{"formula": "Al substituting for Hf near the a-HfO2/a-InGaZn4O7 interface", "case": "1.0 Å into the amorphous HfO2 from interface 1, at a site bonded to 5 O", "xc": "hybrid DFT (HSE06)", "remark": "one site in one model; shallow levels aren't counted", "thermodynamically stable charge state with E_F at the valence band maximum of amorphous InGaZn4O7 [e]": 1, "stable charge state with the Fermi level at the conduction band minimum of a-InGaZn4O7 [e]": -1}
{"formula": "near-interfacial O_i defect in an a-Al2O3/a-InGaZn4O7 stack", "case": "4.4 Å into the amorphous Al2O3 from interface 1, bonded to 3 Al at charge +2, bonded to 4 Al at charge -2", "xc": "hybrid DFT (HSE06)", "remark": "one site in one model; shallow levels aren't counted; includes a wider rearrangement of the stack; the defect moves or rebonds away from this site; its depth differs with its charge", "thermodynamically stable charge state with E_F at the valence band maximum of amorphous InGaZn4O7 [e]": 2, "stable charge state with the Fermi level at the conduction band minimum of a-InGaZn4O7 [e]": -2}